DFT results

the CuSnBiTe3 (010) surface [P21/m] (8.5-Å-thick slab) was studied in r2SCAN meta-GGA, where its ionization energy equals 4.98 eV. Within r2SCAN+D3(BJ), the VAlO3 (100) surface [P21/m] (9.8-Å-thick slab) (remark: not the ground state) is found to have an ionization energy of 4.96 eV. Within optB88-vdW, the CuAsO4 (110) surface [I41md] (4.5-Å-thick slab) is found to have an ionization energy of 8.14 eV. Within mBEEF, a 2D form of AsSe2 is found to have an ionization energy of 5.46 eV. The (001) surface of GeSiO4 [P21/c] (9.4 Å film) was studied in SCAN, where its ionization energy equals 7.51 eV. the CaGeO3 (001) surface [C2/c] (8.0-Å-thick slab) was studied in DFT-LDA, where its ionization energy equals 6.01 eV. Within DFT (PBEsol), the (010) surface of Ga2Al2NP3 [Cm] (9.1 Å film) is found to have an ionization energy of 5.40 eV. Within DFT (PBEsol), a 2D form of Ti2TeSe6 is found to have an ionization energy of 5.35 eV. Within HISS, the CsBr3 (010) surface [Pnma] (13.1-Å-thick slab) is found to have an ionization energy of 7.36 eV. the Ga3AlPAs3 (11-20) surface [P3m1] (5.9-Å-thick slab) was studied in HSE06 hybrid DFT, where its ionization energy equals 5.88 eV. A sheet of HfSnPtSe6 [R3] (3 layers) was studied in HSE06+D3(BJ), where its ionization energy equals 6.23 eV. the InAlSb2 (11-20) surface [R3m] (9.0-Å-thick slab) was studied in HSE06@PBE, where its ionization energy equals 5.01 eV. the FrCdI3 (001) surface [C2/m] (12.2-Å-thick slab) was studied in DFT (PBEsol), where its ionization energy equals 5.82 eV. Within DFT (PBEsol), the V_S⁰ defect (site 2 of 5) in a sheet of Sn4GeS5Se5 (30-atom simulation cell) (remark: doubtful) is found to have an ionization energy of 5.96 eV. Within r2SCAN meta-GGA, the (001) surface of KBr3 [P-1] (21.0 Å film) is found to have an ionization energy of 6.45 eV. Within r2SCAN meta-GGA, the HfMoO4 (110) surface [I41/amd] (7.0-Å-thick slab) is found to have an ionization energy of 4.09 eV. Within HISS, a sheet of CdI2-type VBr2 [P-3m1] (2 layers) (remark: not the ground state) is found to have an ionization energy of 7.25 eV. the Mg2ZnS2Se (100) surface [Cmc21] (11.9-Å-thick slab) was studied in r2SCAN meta-GGA, where its ionization energy equals 6.21 eV. The (11-20) surface of Li2BaSrSb2 [P-3m1] (7.2 Å film) was studied in HSE06 hybrid DFT, where its ionization energy equals 3.83 eV. Within HSE06 hybrid DFT, the MgTl2SiTe4 (100) surface [I-42m] (12.5-Å-thick slab) is found to have an ionization energy of 5.89 eV. the Al5P2Sb3 (100) surface [I-4m2] (6.2-Å-thick slab) was studied in r2SCAN meta-GGA, where its ionization energy equals 5.03 eV. Within HSE06 hybrid DFT, the BaAu2SiSe4 (001) surface [I222] (4.1-Å-thick slab) is found to have an ionization energy of 5.94 eV. Within mBEEF, the (100) surface of CsLiCdTe2 [I-4m2] (11.5 Å film) is found to have an ionization energy of 4.80 eV. Within MS1, the (110) surface of Cs2AgRhF6 [Fm-3m] (12.4 Å film) is found to have an ionization energy of 5.16 eV. the K2CdSnS4 (100) surface [I-4] (10.9-Å-thick slab) was studied in HISS, where its ionization energy equals 6.78 eV. Within DFT (PBEsol), the Ge2Si (100) surface [P21] (H-passivated thin film, t = 11.7 Å) is found to have an ionization energy of 4.91 eV. Within HSE06@PBE, the MgZnO2 (010) surface [Pmc21] (5.6-Å-thick slab) is found to have an ionization energy of 6.81 eV. the KBiSeTe (11-20) surface [R3m] (8.7-Å-thick slab) was studied in DFT (PBEsol), where its ionization energy equals 4.56 eV. the K2BeO2 (010) surface [P21/c] (11.5-Å-thick slab) was studied in r2SCAN meta-GGA, where its ionization energy equals 3.42 eV. The (11-20) surface of MoZnInF6 [P312] (8.2 Å film) was studied in DFT-LDA, where its ionization energy equals 4.37 eV. A 2D form of Bi2Sb2S3Te3 [P2/m] (3 monolayers) was studied in DFT-LDA, where its ionization energy equals 5.12 eV. the Zn3Sb2 (100) surface [P-1] (12.7-Å-thick slab) was studied in HSE06 hybrid DFT, where its ionization energy equals 4.69 eV.